## amorphous InGaZnO4 (cooled at 270 K/ps), In atom (neighbours O at 2.04, 2.06, 2.10, 2.11 and 2.31 Å; nearest metal Zn at 2.94 Å; 7.41 Å from the defect) at an O vacancy holding one H (charge 0; as H on metal; the missing O was bonded to 2 In and 2 Zn; nearest metals Zn at 1.7 Å, Zn at 1.8 Å, Ga at 2.7 Å, In at 2.7 Å and Ga at 3.3 Å)
HSE06 on r2SCAN geometries results
remark: not checked against measurements; a learned potential made the glass; it may ionize in a larger cell; this method's Ga and In couplings were 30 to 70% too small in two measured radicals; the isotropic part lacks core polarization; this form is never the stable one in HSE06
isotropic part of the ¹¹⁵In hyperfine tensor: 53.0 MHz
¹¹⁵In hyperfine coupling tensor principal component (smallest in magnitude): 51.9 MHz
middle eigenvalue of the In-115 hyperfine matrix (ordered by magnitude): 52.0 MHz
largest-magnitude principal value of the ¹¹⁵In hyperfine tensor: 55.1 MHz

## a-In–Ga–Zn–O with cation ratio In:Ga:Zn = 1:2:1, In atom (neighbours O at 2.13, 2.15, 2.16, 2.19, 2.20 and 2.26 Å; nearest metal Zn at 2.90 Å; 5.13 Å from the defect) at an O vacancy with one H 3.8 Å away (charge 0; as H on metal; the missing O was bonded to 1 In and 2 Ga; the metals nearest to the vacant site are In at 1.5 Å, Ga at 1.8 Å, Zn at 2.3 Å, Ga at 2.8 Å and Zn at 3.7 Å)
DFT-r2SCAN results
remark: not checked against measurements; a learned potential made the glass; this method's Ga and In couplings were 30 to 70% too small in two measured radicals; the isotropic part lacks core polarization; this form is never the stable one in HSE06
isotropic part of the ¹¹⁵In hyperfine tensor: 42.1 MHz
¹¹⁵In hyperfine coupling tensor principal component (smallest in magnitude): 39.5 MHz
middle eigenvalue of the In-115 hyperfine matrix (ordered by magnitude): 39.7 MHz
largest-magnitude principal value of the ¹¹⁵In hyperfine tensor: 47.1 MHz

## a-In–Ga–Zn–O with cation ratio In:Ga:Zn = 1:3:6, In atom (neighbours O at 2.02, 2.11, 2.19 and 2.22 Å; H at 1.86 Å; nearest metal Zn at 2.85 Å; 1.86 Å from the defect) at an O vacancy holding one H (charge 0; as H on metal; the missing O was bonded to 1 In, 1 Ga and 1 Zn; nearest metals Ga at 2.1 Å, Zn at 2.2 Å, In at 2.2 Å, Zn at 3.3 Å and Zn at 3.5 Å)
DFT-r2SCAN results
remark: not checked against measurements; a learned potential made the glass; it may ionize in a larger cell; this method's Ga and In couplings were 30 to 70% too small in two measured radicals; the isotropic part lacks core polarization; this form is never the stable one in HSE06
isotropic part of the ¹¹⁵In hyperfine tensor: 182 MHz
¹¹⁵In hyperfine coupling tensor principal component (smallest in magnitude): 174 MHz
middle eigenvalue of the In-115 hyperfine matrix (ordered by magnitude): 175 MHz
largest-magnitude principal value of the ¹¹⁵In hyperfine tensor: 199 MHz

## a-In–Ga–Zn–O with cation ratio In:Ga:Zn = 1:4:1, In atom (neighbours O at 2.02, 2.11, 2.13, 2.15 and 2.29 Å; nearest metal Ga at 2.91 Å; 5.43 Å from the defect) at an O vacancy holding one H (charge 0; as H on metal; the missing O was bonded to 1 In and 2 Ga; nearest metals Ga at 1.7 Å, Ga at 1.9 Å, In at 2.4 Å, Ga at 3.4 Å and Zn at 3.5 Å)
DFT-r2SCAN results
remark: not checked against measurements; a learned potential made the glass; it may ionize in a larger cell; this method's Ga and In couplings were 30 to 70% too small in two measured radicals; the isotropic part lacks core polarization; this form is never the stable one in HSE06
isotropic part of the ¹¹⁵In hyperfine tensor: 228 MHz
¹¹⁵In hyperfine coupling tensor principal component (smallest in magnitude): 225 MHz
middle eigenvalue of the In-115 hyperfine matrix (ordered by magnitude): 226 MHz
largest-magnitude principal value of the ¹¹⁵In hyperfine tensor: 233 MHz

## amorphous oxide of In and Zn in the atomic ratio 2:1, In atom (neighbours O at 2.08, 2.08, 2.16 and 2.29 Å; H at 1.81 Å; nearest metal In at 2.99 Å; 1.81 Å from the defect) at an O vacancy with one H 2.7 Å away (charge 0; as H on metal; the missing O was bonded to 3 In; the metals nearest to the vacant site are In at 1.7 Å, Zn at 2.4 Å, In at 2.5 Å, Zn at 2.5 Å and Zn at 3.2 Å)
LAK on r2SCAN geometries results
remark: not checked against measurements; a learned potential made the glass; the structure isn't a minimum in HSE06; it may ionize in a larger cell; the isotropic part lacks core polarization; this form is never the stable one in HSE06
isotropic part of the ¹¹⁵In hyperfine tensor: -167 MHz
¹¹⁵In hyperfine coupling tensor principal component (smallest in magnitude): -148 MHz
middle eigenvalue of the In-115 hyperfine matrix (ordered by magnitude): -174 MHz
largest-magnitude principal value of the ¹¹⁵In hyperfine tensor: -179 MHz

## a-In–Ga–Zn–O with cation ratio In:Ga:Zn = 3:1:1, In atom (neighbours O at 2.11, 2.16, 2.17, 2.17, 2.22 and 2.35 Å; nearest metal Zn at 2.95 Å; 3.39 Å from the defect) at an O vacancy with one H 2.4 Å away (charge 0; as H on metal; the missing O was bonded to 3 In and 1 Ga; the metals nearest to the vacant site are Ga at 1.6 Å, In at 2.3 Å, In at 2.5 Å, In at 3.6 Å and Ga at 3.8 Å)
LAK on r2SCAN geometries results
remark: not checked against measurements; a learned potential made the glass; it may ionize in a larger cell; the isotropic part lacks core polarization; this form is never the stable one in HSE06
isotropic part of the ¹¹⁵In hyperfine tensor: 86.0 MHz
¹¹⁵In hyperfine coupling tensor principal component (smallest in magnitude): 81.0 MHz
middle eigenvalue of the In-115 hyperfine matrix (ordered by magnitude): 82.0 MHz
largest-magnitude principal value of the ¹¹⁵In hyperfine tensor: 96.0 MHz

## a-In–Ga–Zn–O with cation ratio In:Ga:Zn = 5:1:6, In atom (neighbours O at 2.13, 2.15, 2.15, 2.19 and 2.21 Å; nearest metal In at 3.29 Å; 5.07 Å from the defect) at an O vacancy holding one H (charge 0; as H on metal; the missing O was bonded to 1 In, 1 Ga and 1 Zn; nearest metals Ga at 2.0 Å, In at 2.1 Å, Zn at 2.5 Å, Zn at 3.3 Å and Zn at 3.7 Å)
DFT-r2SCAN results
remark: not checked against measurements; a learned potential made the glass; it may ionize in a larger cell; this method's Ga and In couplings were 30 to 70% too small in two measured radicals; the isotropic part lacks core polarization; this form is never the stable one in HSE06
isotropic part of the ¹¹⁵In hyperfine tensor: 75.9 MHz
¹¹⁵In hyperfine coupling tensor principal component (smallest in magnitude): 74.4 MHz
middle eigenvalue of the In-115 hyperfine matrix (ordered by magnitude): 74.5 MHz
largest-magnitude principal value of the ¹¹⁵In hyperfine tensor: 78.7 MHz

## a-In–Ga–Zn–O with cation ratio In:Ga:Zn = 2:1:2, In atom (neighbours O at 2.08, 2.13, 2.16, 2.17 and 2.19 Å; nearest metal Ga at 3.07 Å; 2.22 Å from the defect) at an O vacancy with one H 3.3 Å away (charge 0; as H on metal; the missing O was bonded to 1 In, 1 Ga and 1 Zn; the metals nearest to the vacant site are In at 1.7 Å, Zn at 2.1 Å, In at 2.2 Å, Ga at 3.4 Å and In at 3.5 Å)
LAK on r2SCAN geometries results
remark: not checked against measurements; a learned potential made the glass; the isotropic part lacks core polarization; this form is never the stable one in HSE06
isotropic part of the ¹¹⁵In hyperfine tensor: 252 MHz
¹¹⁵In hyperfine coupling tensor principal component (smallest in magnitude): 226 MHz
middle eigenvalue of the In-115 hyperfine matrix (ordered by magnitude): 228 MHz
largest-magnitude principal value of the ¹¹⁵In hyperfine tensor: 302 MHz